First-principles data

rhombohedral Mn2CoNiSb2 [R3m, no. 160] was studied in LDA, where its density of states within about 0.4 eV of the Fermi level equals 0.428 states/eV per atom, its spin polarisation near the Fermi level equals 71.88 % and its largest spin moment on one atom equals 3.699 μB.
Within rev-vdW-DF2, an isolated sheet of hexagonal gallium selenide (GaSe) [P-6m2, no. 187] (4 layers thick) is found to have an electron affinity of 4.36 eV. As measured, GaSe (phase not stated) has an electron affinity of 3.35 eV.